Calculated properties

diamond cubic Si (Fd-3m), Au on Si's site next to interstitial Fe, charge -1, spin 2, about Cs symmetry, nucleus: Si with 4 Si at 2.33 to 2.43 Å and 1 Fe at 2.41 Å, 2.41 Å from the atom with the most spin, mean of 2 alike by hybrid DFT (HSE06) (remark: the ground state is unsure; the isotropic part lacks core polarization) => ²⁹Si A-tensor principal component of least magnitude 2.32 MHz, intermediate-magnitude principal value of the ²⁹Si hyperfine tensor 3.64 MHz, ²⁹Si HF tensor principal value A_ii (largest in magnitude) 7.05 MHz
alpha-quartz SiO₂ (P3₂21, trigonal), S_O–Sn_Si center, charge +1, spin 1/2, about C1 symmetry, nucleus: Si with 3 O at 1.58 to 1.59 Å and 1 S at 2.17 Å, 2.17 Å from the atom with the most spin by hybrid DFT (HSE06) (remark: the isotropic part lacks core polarization) => ²⁹Si A-tensor principal component of least magnitude 20.1 MHz, intermediate-magnitude principal value of the ²⁹Si hyperfine tensor 20.3 MHz, ²⁹Si HF tensor principal value A_ii (largest in magnitude) 21.7 MHz
4H-SiC, point defect Ca_Si, 4H polytype, charge +1, spin 3/2, on the quasi-cubic site of Si, about Cs symmetry, nucleus: Si with 4 C at 1.86 to 1.89 Å, 1.86 Å from the atom with the most spin, mean of 6 alike by hybrid DFT (HSE06) (remark: a state with opposed spins is lower; the ground state is unsure; the isotropic part lacks core polarization) => ²⁹Si A-tensor principal component of least magnitude 9.09 MHz, intermediate-magnitude principal value of the ²⁹Si hyperfine tensor 9.21 MHz, ²⁹Si HF tensor principal value A_ii (largest in magnitude) 9.60 MHz